Computed values

formula; symmetry; method; result
Si₃Ge₃N₈; No. 6; PET-OMat-S (machine-learned potential); volume 11.6 Å^3/atom
L10 AuCu; No. 123; LAK; electronic density of states near the Fermi level (within about 0.4 eV) 0.292 states/eV per atom
VS₂ (vanadium disulfide); No. 164; PBE+D3(BJ); E_f -0.98 eV atom⁻¹
WNb; No. 65; PBE; "electronic density of states near the Fermi level (within about 0.2 eV) 0.660 states/eV per atom; average electron speed at the Fermi level 7.140 10⁵ m/s"